Calculations on GaScN2 (R-3m, rhombohedral) with PET-OMAD-S+D3(BJ) (machine-learned potential) yield an E_form of -1.24 eV atom⁻¹.

With WC, we obtain for MnP-type NiSi (Pnma) (under -0.5% of biaxial strain in the (001) plane) a DOS near EF (about ±0.4 eV) of 0.273 states/eV per atom.

With AM05, we obtain for a neutral H interstitial in Al2PAs (P3m1) (36-atom cell) a theoretical maximum bandgap in the neighbourhood of the Fermi energy of 1.738 eV and a theoretical energy gap between occupied and unoccupied states of 0.000 eV.

Calculations on the (100) ZnTiTe4 surface (P2/m, monoclinic) (d_slab = 17.7 Å) with LDA (remark: doubtful: it includes the strain energy of another functional's geometry) yield a surface energy of 0.19 J m⁻².

With PBE, we obtain for a neutral S-site vacancy (site 3 of 3) in Sn4S7Se (R3m, rhombohedral) (pure-element reservoirs, 24-atom supercell) a defect formation enthalpy ΔHf of 1.38 eV.

Calculations on Si2GeO6 (C2, monoclinic) with PBE yield a maximum phonon frequency at Γ (simulation cell) of 1084 cm⁻¹ and a mixing energy relative to SiO2 and GeO2 in the P3221 structure of 11.41 meV atom⁻¹.

With optB86b-vdW, we obtain for a sheet of 2H-SnS2 (P-3m1) (4 layers) a hole conductivity effective mass (directional harmonic mean) of 1.877 m_0.

With SevenNet-0 (machine-learned potential), we obtain for the (11-20) B2NP surface (R3m, rhombohedral) (d_slab = 7.2 Å) a surface energy of 0.21 J m⁻².

Calculations on the (11-20) HgCd4S5 surface (R3m, rhombohedral) (d_slab = 4.1 Å) with r2SCAN yield an ionization energy of 6.08 eV.

With PET-OMat-S (machine-learned potential), we obtain for NbTa2C3 (P-62m, hexagonal) an E_form of -0.20 eV atom⁻¹.

Calculations on an isolated sheet of V2Sn3O8 (C2, monoclinic) (layer number N = 1) with LDA+U yield an ionization energy of 5.81 eV.

With PBEsol, we obtain for ZrHf3Pb4O12 (I4mm, tetragonal) an E_form of -2.63 eV atom⁻¹.